DFT results

HSE06 run on SiO2 on Si(111), Si atom (bonded to 4 O at 1.60 to 1.63 Å; 3.7 Å from the defect's centre; 1.7 Å into the amorphous SiO2 from the interface) at interstitial H (charge 0; spin moment 1 μB; 2.0 Å into the amorphous SiO2 from the interface) in a stack (remark: one small model of the interface; a bond of the stack has broken) finished: ground-state IAO charge of Si = 1.82 e
HSE06 run on 4H-SiC(112̄0) with an overlayer of SiO₂, Si atom (bonded to 3 C at 1.89 to 1.94 Å and 1 Si at 2.43 Å; 1.5 Å from the defect's centre; 0.7 Å into the 4H-SiC from the interface) at an O vacancy (charge 0; 0.6 Å into the amorphous SiO2 from the interface) in a stack (remark: one small model of the interface) finished: ground-state IAO charge of Si = 0.74 e
HSE06 run on SiO₂/Si₃N₄, Si atom (bonded to 2 O at 1.61 to 1.63 Å and 2 N at 1.68 to 1.80 Å; bonded to the added O; 0.7 Å into the amorphous Si3N4 from the interface) at a Si dangling bond (backed by two N and one O) with added O (charge 0; spin moment 1 μB; at the interface) in a stack (remark: one small model of the interface; a lower structure may be missing) finished: ground-state IAO charge of Si = 1.64 e